* reaction H2O2 + GeH(OH)2(SiH3) → H2O + GeH(OH)2(OSiH3) in aqueous solution, undissociated molecules at 1 mol/L in pure water, no explicit solvent: LC-ωPBE-D3(BJ)/SMD//B3LYP-D4 (remark: checked against only a few measurements) reaction free energy at 25 °C -448.9 kJ/mol
* reaction H2O + GeF3(SiH3) → GeF3(OH) + SiH4 in aqueous solution, undissociated molecules at 1 mol/L in pure water, no explicit solvent: r2SCAN-D4/SMD//B3LYP-D4 (remark: checked against only a few measurements) reaction free energy at 25 °C 1.9 kJ/mol
* the aqueous reaction HF + H8O6Si4 (SMILES O[Si]1(O)O[SiH2]O[SiH2]O[SiH2]O1) → SiF(OH)2(OSiH2OSiH2OSiH2OH), undissociated molecules at 1 mol/L in pure water, no explicit solvent: LC-ωPBE-D3(BJ)/SMD//B3LYP-D4 (remark: checked against only a few measurements; the continuum hydrates HF too weakly) reaction free energy at 25 °C -3.1 kJ/mol
* reaction SiHF2(GeH3) + H2O → SiF2(OH)(GeH3) + H2 in aqueous solution, undissociated molecules at 1 mol/L in pure water, no explicit solvent: ωB97M-V/SMD//B3LYP-D4 (remark: checked against only a few measurements) reaction free energy at 25 °C -95.1 kJ/mol, electronic energy of reaction -82.9 kJ/mol
* reaction CH3C(O)OOH + GeH2(SiH3)2 → CH3COOH + GeH(OH)(SiH3)2 in aqueous solution, undissociated molecules at 1 mol/L in pure water, no explicit solvent: r2SCAN-D4/SMD//B3LYP-D4 (remark: checked against only a few measurements) reaction free energy at 25 °C -336.5 kJ/mol
* reaction CH3C(O)OOH + Si(OH)(SiH3)2(SnH3) → CH3COOH + Si(OH)(SiH3)(SnH3)(OSiH3) in aqueous solution, undissociated molecules at 1 mol/L in pure water, no explicit solvent: ωB97M-V/SMD//B3LYP-D4 (remark: checked against only a few measurements) reaction free energy at 25 °C -518.4 kJ/mol, electronic energy of reaction -526.4 kJ/mol
* aqueous reaction HOOCCOOH + Zn(OH)(OGa(OH)2(H2O))(H2O)2 → Ga(OH)2(OC(O)(C(O)(OH)))(H2O) + Zn(OH)2(H2O)2, undissociated molecules at 1 mol/L in pure water, no explicit solvent: PBE0-D3(BJ)/SMD//B3LYP-D4 (remark: checked against only a few measurements) reaction free energy at 25 °C 43.6 kJ/mol
* the aqueous reaction H2O2 + Ga(OH)2(OGa(OH)2(H2O))(H2O) → Ga(OH)2(OOH)(H2O) + Ga(OH)3(H2O), undissociated molecules at 1 mol/L in pure water, no explicit solvent: DLPNO-CCSD(T)/CBS//B3LYP-D4 plus ωB97M-V/SMD solvation (remark: checked against only a few measurements) reaction free energy at 25 °C 43.2 kJ/mol
* the aqueous reaction HCl + GeH3(OH) → H2O + GeH3Cl, undissociated molecules at 1 mol/L in pure water, no explicit solvent: r2SCAN-D4/SMD//B3LYP-D4 (remark: checked against only a few measurements) reaction free energy at 25 °C -48.7 kJ/mol
* reaction SiF2(OSiH3)2 + NH3 → SiF2(NH2)(OSiH3) + SiH3(OH) in aqueous solution, undissociated molecules at 1 mol/L in pure water, no explicit solvent: LC-ωPBE-D3(BJ)/SMD//B3LYP-D4 (remark: checked against only a few measurements) reaction free energy at 25 °C 39.4 kJ/mol
* reaction H2O + Zr(OH)3(OZrF3) → ZrF3(OH) + Zr(OH)4 in aqueous solution, undissociated molecules at 1 mol/L in pure water, no explicit solvent: ωB97M-V/C-PCM//B3LYP-D4 (remark: checked against only a few measurements) reaction free energy at 25 °C 10.7 kJ/mol
* reaction HF + Si(OH)3(OSiF3) → SiF4 + Si(OH)4 in aqueous solution, undissociated molecules at 1 mol/L in pure water, no explicit solvent: LC-ωPBE-D3(BJ)/SMD//B3LYP-D4 (remark: checked against only a few measurements; the continuum hydrates HF too weakly) reaction free energy at 25 °C -8.5 kJ/mol